Computed values

r2SCAN meta-GGA gives a neutral mercury vacancy (site 3 of 3) in trigonal ZnHg3Cd2Te6 in P3m1, No. 156 (36-atom supercell, referenced to the pure elements) (remark: doubtful) a formation energy of 1.59 eV.
DFT (PBE) gives neutral oxygen at an interstitial site in triclinic ordered CdSe0.5Te0.5 in P1, No. 1 (24-atom supercell, referenced to the pure elements) (remark: doubtful: it includes the strain energy of another functional's geometry) a formation energy of 0.10 eV.
PBE+D3(BJ) gives a neutral S-on-Mo antisite (next to 6 S) in Mo2S3Se in P3m1 (24-atom cell, from the pure elements) a formation energy of 6.18 eV.
DFT (PBE) predicts that a neutral Ta-on-As antisite in TaSiAs in P4/nmm (24-atom cell, from the pure elements) has a formation energy of 3.07 eV.
PET-OMat-S (machine-learned potential) gives a neutral H interstitial in wurtzite AlAs in P63mc (36-atom cell, As-rich) a formation energy of 1.30 eV.
DFT (PBE) predicts that a neutral lead vacancy in tetragonal TiPbO3 (30-atom supercell, referenced to the pure elements) (remark: doubtful: it includes the strain energy of another functional's geometry) has a formation energy of 3.59 eV.
PET-OMat-S (machine-learned potential) predicts that a neutral selenium vacancy (next to 1 Mo and 2 W) in orthorhombic MoW2NbSe8 in Pmm2, No. 25 (24-atom supercell, referenced to the pure elements) (remark: doubtful: it includes the strain energy of another functional's geometry) has a formation energy of 3.14 eV.
DFT-LDA predicts that a neutral zinc vacancy in tetragonal ZnLaSbO in P4/nmm, No. 129 (32-atom supercell, referenced to the pure elements) (remark: doubtful: it includes the strain energy of another functional's geometry) has a formation energy of 0.44 eV.
DFT (PBE) predicts that neutral hydrogen at an interstitial site in hexagonal Y2O3 in P-3m1, No. 164 (30-atom simulation cell, O-rich chemical potentials) (remark: doubtful: it includes the strain energy of another functional's geometry) has a formation energy of 2.89 eV.
DFT (PBE) predicts that a neutral bromine vacancy in cubic SnCs2Br6 (36-atom supercell, referenced to the pure elements) (remark: doubtful: it includes the strain energy of another functional's geometry) has a formation energy of 1.24 eV.
PW91 gives a neutral Sn vacancy in KAu4Sn2 in I4/mcm (28-atom cell, from the pure elements) (remark: doubtful: it includes the strain energy of another functional's geometry) a formation energy of 1.42 eV.
DFT (PBEsol) gives a neutral aluminum vacancy (site 2 of 2) in monoclinic Al2GaInN4 in Pm, No. 6 (32-atom supercell, referenced to the pure elements) a formation energy of 9.06 eV.
r2SCAN meta-GGA predicts that the neutral oxygen self-interstitial in orthorhombic Cr3LiO8 in Pnnm, No. 58 (48-atom supercell, referenced to the pure elements) (remark: not the ground state) has a formation energy of 1.64 eV.
MACE-MPA-0 (machine-learned potential) predicts that a neutral Zn-on-Mg antisite in Mg2HgZnO4 in P4/mmm (32-atom cell, from the pure elements) has a formation energy of 2.79 eV.
DFT (PBEsol) predicts that neutral carbon at an interstitial site in orthorhombic NiCoB2 in Amm2, No. 38 (24-atom supercell, referenced to the pure elements) has a formation energy of 4.27 eV.
PET-OMat-S (machine-learned potential) predicts that a neutral In-on-As antisite in zinc-blende InAs in F-43m (32-atom cell, As-rich) has a formation energy of 2.36 eV.
MS2 gives a neutral boron vacancy (next to 6 B) in rhombohedral B6P in R-3m, No. 166 (28-atom simulation cell, P-rich chemical potentials) (remark: doubtful: it includes the strain energy of another functional's geometry) a formation energy of 4.87 eV.
DFT (PBE) predicts that a neutral boron vacancy in calcite-type GaBO3 (40-atom supercell, referenced to the pure elements) has a formation energy of 10.29 eV.
r2SCAN meta-GGA predicts that a neutral titanium-on-germanium antisite in rhombohedral TiMg2GeO6 in R3, No. 146 (40-atom supercell, referenced to the pure elements) (remark: doubtful: it includes the strain energy of another functional's geometry) has a formation energy of -4.69 eV.
DFT (PBEsol) gives a neutral titanium vacancy (next to 2 C and 4 N) in monoclinic Ti3Hf3C2N4 in Cm, No. 8 (36-atom supercell, referenced to the pure elements) a formation energy of 4.55 eV.
r2SCAN meta-GGA gives a neutral cadmium vacancy (site 1 of 5) in monoclinic ZnCd5Se3Te3 in Cm, No. 8 (36-atom supercell, referenced to the pure elements) a formation energy of 3.16 eV.
DFT (PBEsol) predicts that a neutral fluorine vacancy in cubic AlNaK2F6 in Fm-3m, No. 225 (40-atom supercell, referenced to the pure elements) has a formation energy of 6.67 eV.
DFT (PBE) predicts that the neutral bismuth self-interstitial in half-Heusler BiPtGd (24-atom supercell, referenced to the pure elements) (remark: doubtful) has a formation energy of 3.23 eV.
WC predicts that a neutral zinc-on-selenium antisite (site 3 of 3) in rhombohedral ordered ZnTe0.25Se0.75 in R3m, No. 160 (32-atom supercell, referenced to the pure elements) (remark: doubtful: it includes the strain energy of another functional's geometry) has a formation energy of 4.38 eV.
DFT (PBE) predicts that a neutral Al vacancy (next to 3 Ag and 9 Al) in AgAl3 in C2/m (36-atom cell, Ag-rich) (remark: doubtful) has a formation energy of 0.50 eV.
DFT (PBEsol) gives a neutral tungsten-on-molybdenum antisite (site 2 of 2) in monoclinic ordered W0.5Mo0.5N in Cm, No. 8 (24-atom supercell, referenced to the pure elements) a formation energy of 0.49 eV.
DFT (PBEsol) gives a neutral aluminum vacancy (next to 6 Al and 6 Cu) in η2-CuAl (30-atom simulation cell, Cu-rich chemical potentials) a formation energy of 0.74 eV.
r2SCAN meta-GGA gives a neutral arsenic vacancy (site 2 of 2) in tetragonal Al4PSbAs2 in I-4, No. 82 (32-atom supercell, referenced to the pure elements) a formation energy of 4.22 eV.
PET-MAD-S 1.6 (machine-learned potential) predicts that a neutral aluminum-on-gallium antisite (site 3 of 3) in rhombohedral ordered Ga1.5Al0.5O3 in R3, No. 146 (40-atom supercell, referenced to the pure elements) has a formation energy of -2.97 eV.
AM05 predicts that a neutral barium vacancy in trigonal Ba3N in P-31m, No. 162 (24-atom simulation cell, Ba-rich chemical potentials) (remark: doubtful: it includes the strain energy of another functional's geometry) has a formation energy of 1.73 eV.
PBE+D3(BJ) predicts that the neutral tin self-interstitial in trigonal Sn2ZrS4Se2 in P3m1, No. 156 (36-atom supercell, referenced to the pure elements) has a formation energy of 0.55 eV.
PBE+D3(BJ) gives a neutral Sb vacancy (site 2 of 2) in Bi2Sb2S3Te3 in Cm (30-atom cell, from the pure elements) a formation energy of 2.30 eV.